AM05 gives 2H-silicon carbide (initial structure: wurtzite) an energy per atom referenced to the R3m structure of 2.15 meV/atom.